monoclinic HfO2 in P21/c, N on O's site next to Sc on Hf's site, in its lowest form at each charge by DD-r2SCAN (remark: the pair may not be bound; not checked against measurements) => relaxation volume at charge -2, Fermi level at the top of the valence band 6.0 Å3, ΔV_rel (q = -2, EF = EC) 3.5 Å3, linear strain dependence of the formation energy under in-plane biaxial tension on (001), defect charge -2, Fermi level pinned at the valence band edge -98 meV/%, slope of defect formation energy vs. tensile strain, uniaxial stress along [100], charge -2, Fermi level at the valence band edge -119 meV/%
zinc-blende GaAs in F-43m, Ga on As's site, in its lowest form at each charge by r²SCAN => relaxation volume at charge -1, Fermi level at the top of the valence band 4.4 Å3, ΔV_rel (q = -1, EF = EC) -13.4 Å3, linear strain dependence of the formation energy under in-plane biaxial tension on (001), defect charge -1, Fermi level pinned at the valence band edge -23 meV/%, strain sensitivity of the defect formation energy under [110] uniaxial tensile stress, signed minimum over orientations (q = -1, Fermi level at VBM) -32 meV/%, formation energy change per unit tensile strain under [110] uniaxial stress, highest value over orientations, q = -1, EF at the valence band maximum 9 meV/%
zinc-blende GaP in F-43m, interstitial Zn, in the lowest form on its migration path by HSE06 (remark: not checked against measurements) => relaxation volume at charge +2, Fermi level at the top of the valence band 17.1 Å3, ΔV_rel (q = +2, EF = EC) 10.7 Å3
Al5Mo in R-3c, rearranged defect that began as C on Al's site, begun on the 12c Al site by r²SCAN (remark: a host atom left its site as it relaxed; another form has nearly the same energy) => relaxation volume in a 192-site supercell 3.8 Å3, minimum interatomic distance between the defect atom and Al 1.94 Å, off-site displacement of C from its initial lattice site 1.78 Å
diamond cubic Si, Se_Si–Zn_Si, in its lowest form at each charge by HSE06 => relaxation volume of the defect with charge 0 6.5 Å3, biaxial strain coefficient of the formation energy, (001) plane, tensile strain positive, charge state q = 0 -50 meV/%, strain sensitivity of the defect formation energy under [110] uniaxial tensile stress, signed minimum over orientations (q = 0) -26 meV/%, maximum ∂E_form/∂ε over orientations, uniaxial tension along [110] with lateral relaxation, charge state 0 -20 meV/%
monoclinic O2Zr, N_O–Sr_Zr, in its lowest form at each charge by r²SCAN (remark: not checked against measurements) => relaxation volume at charge +2, Fermi level at the top of the valence band 16.6 Å3, ΔV_rel (q = +2, EF = EC) 16.8 Å3
CuAu-I ordered InGaAs2 in P-4m2, S on As's site next to a vacancy of Ga, an ordered alloy, in its lowest form at each charge by HSE06 (remark: not checked against measurements) => relaxation volume at charge -1, Fermi level at the top of the valence band -13.2 Å3, ΔV_rel (q = -1, EF = EC) -29.8 Å3, linear strain dependence of the formation energy under in-plane biaxial tension on (001), defect charge -1, Fermi level pinned at the valence band edge 39 meV/%, formation energy change per unit tensile strain under uniaxial stress along [100] (tetragonal axes), lowest value over orientations, q = -1, EF at the valence band maximum 10 meV/%, formation energy change per unit tensile strain under uniaxial stress along [100] (tetragonal axes), highest value over orientations, q = -1, EF at the valence band maximum 27 meV/%
4H-CSi, vanadium on the Si site complexed with F at an interstitial site, in its lowest form at each charge by r²SCAN (remark: not checked against measurements) => relaxation volume at charge -1, Fermi level at the top of the valence band 12.5 Å3, ΔV_rel (q = -1, EF = EC) 12.1 Å3, linear strain dependence of the formation energy under in-plane biaxial tension on (001), defect charge -1, Fermi level pinned at the valence band edge -297 meV/%, strain sensitivity of the defect formation energy under [100] uniaxial tensile stress, signed minimum over orientations (q = -1, Fermi level at VBM) -129 meV/%, formation energy change per unit tensile strain under [100] uniaxial stress, highest value over orientations, q = -1, EF at the valence band maximum -98 meV/%